Calculated properties

[HSEsol] InGa2Al3As3P3 (space group P1) (remark: doubtful: it includes the strain energy of another functional's geometry): energy of mixing from InGa2Al3As6 and InGa2Al3P6 in the P1 structure = 6.561 meV/atom
[PET-OMat-S+D3(BJ) (machine-learned potential)] In2SeS (space group R3m), neutral Se monovacancy (VSe), 28-atom cell, from the pure elements: formation energy = 2.04 eV
[AM05] GaAlPSb (space group R3m), neutral Ga vacancy, under -2.25% of biaxial strain in the (0001) plane (on the ordered crystal's own axes), 28-atom cell: density of states within about 0.4 eV of the Fermi level = 0.235 states/eV per atom
[GGA-PBEsol] Bi2BrICl4, two-dimensional crystal: mean distance to the nearest neighbour = 2.768 Å, height between the outermost atoms = 3.623 Å, lattice constant a = 7.007 Å, lattice constant b = 7.138 Å, mean distance from I to its 2 nearest neighbours = 3.052 Å, mean distance from Cl to its 2 nearest neighbours = 2.728 Å
[LDA+U] brucite-type H2MnO2, two-dimensional crystal, 2 layers (remark: not the ground state): cleavage energy = 0.92 J/m2
[GGA-PBEsol] Ni2MnGa (space group I4/mmm), (100) surface, 7.5 Å film: work function = 4.57 eV
[GGA-PBE] Y3SiF5 (space group P-62m), neutral F monovacancy (VF) (2-fold site), 27-atom cell, from the pure elements (remark: doubtful: it includes the strain energy of another functional's geometry): formation energy = 5.60 eV
[GGA-PBEsol] ScGe2NbO8 (space group I-4), neutral Ge monovacancy (VGe) (site 1 of 2), 24-atom cell: net spin moment of the cell = 4 μB, largest spin moment on one atom = 0.592 μB
[r²SCAN] WMoGeSi3 (space group Amm2), (010) surface, 4.6 Å film: density of states within about 0.2 eV of the Fermi level = 0.538 states/eV per atom
[r²SCAN] CoPtSi2 (space group Pmn21): density of states within about 0.2 eV of the Fermi level = 0.166 states/eV per atom
[GGA-PBEsol] α-titanium (space group P63/mmc), (0001) surface, 6.9 Å film: mean distance to the nearest neighbour = 2.759 Å, distance between the film's outermost nuclei = 4.385 Å, shortest distance between two atoms = 2.759 Å
[PBE+D3(BJ)] W3VS8 (space group P-6m2), Bi-for-W substitution (Bi_{W}) (site 2 of 2), 16.7% Bi: lattice constant a = 3.179 Å, lattice constant c = 24.38 Å, mean distance from the doped site to its 6 nearest neighbours = 2.798 Å, change in volume per atom = 3.589 %
[PBEsol0] NaLiNb2O6 (space group R3), Cl-for-O substitution (ClO) (site 1 of 2), 1 in 24: calculated widest gap near the Fermi level = 3.386 eV, calculated gap between filled and empty levels = 2.349 eV, net spin moment of the cell = 1 μB, largest spin moment on one atom = 0.224 μB
[GGA-PBEsol] Mg3ZnS4 (space group Cmmm), neutral Zn monovacancy (VZn), 32-atom cell, from the pure elements: formation energy = 3.26 eV
[GGA-PBEsol] Sc2InN3 (space group P-3m1), (10-10) surface, 11.2 Å film: mean distance to the nearest neighbour = 2.122 Å, distance between the film's outermost nuclei = 10.07 Å, shortest distance between two atoms = 1.991 Å
[GGA-PBE] BaPb3 (space group Pm-3m): density of states within about 0.4 eV of the Fermi level = 0.469 states/eV per atom
[HSE06@PBE] 2H-silicon carbide (space group P63mc): calculated band gap = 3.20 eV [experimental value: band gap = 3.2 eV (2H)]
[GGA-PBEsol] Sn2SiGe3 (space group P3m1), neutral interstitial O (O_{i}), 24-atom cell, from the pure elements: formation energy = -2.14 eV
[GGA-PBEsol] Ga2InN3 (space group P-3m1), (10-10) surface, 8.0 Å film: surface energy = 2.17 J/m2
[GGA-PBE] BiFe2AlO6 (space group R3), neutral Al monovacancy (VAl), 40-atom cell: mean outward shift of the defect site's first shell of neighbours = 0.292 Å, largest shift of a host atom = 0.441 Å
[GGA-PBEsol] InGa3Al2P6 (space group P-4m2), neutral Al antisite on the P site (AlP) (site 1 of 3), 24-atom cell: mean outward shift of the defect site's first shell of neighbours = 0.134 Å, largest shift of a host atom = 0.162 Å
[HSE06@PBE] PbSe (space group Cmcm), sheet, 4 layers: calculated band gap = 1.34 eV [experimental value: bulk PbSe (Fm-3m): band gap = 0.27 eV (approximate)]
[PET-OMat-S (machine-learned potential)] Al3BN4 (space group P-42m), neutral interstitial Li (Li_{i}), under +2.4% of biaxial strain in the (001) plane, 32-atom cell, from the pure elements: formation energy = 0.85 eV
[GGA-PBE] xenotime-type lutetium phosphate, (110) surface, 7.2 Å film: calculated band gap = 4.52 eV [experimental value: bulk LuPO4 (I41/amd): band gap = 8.3 eV]
[GGA-PBE] InGaPAs (space group Cm), (010) surface, 10.2 Å film: electron affinity = 4.04 eV
[r²SCAN] CoMoSi4 (space group Cmmm): magnetic moment = 0.33 μB/atom
[HSE06@PBE] dolomite-type SrB2SnO6 (space group R-3), Bi-for-Sn substitution (BiSn), 1 in 4: calculated widest gap near the Fermi level = 3.158 eV, calculated gap between filled and empty levels = 0.978 eV, net spin moment of the cell = 1 μB, largest spin moment on one atom = 0.179 μB
[GGA-PBEsol] monoclinic yttrium niobate: formation energy = -3.25 eV/atom
[MEAM (force field)] Co3Ni2 (space group C2/m), (001) surface, 11.6 Å film: surface energy = 2.14 J/m2
[PW91] MgZr3 (space group Pm-3m), (111) surface, 10.2 Å film (remark: doubtful: it includes the strain energy of another functional's geometry): surface energy = 1.45 J/m2
[SCAN] W3Mo2Si10 (space group C2/m): density of states within about 0.4 eV of the Fermi level = 0.092 states/eV per atom
[MS2] Zr4As5P3 (space group Pm), Sb-for-As substitution (SbAs) (site 3 of 5), 20% Sb: density of states within about 0.4 eV of the Fermi level = 0.179 states/eV per atom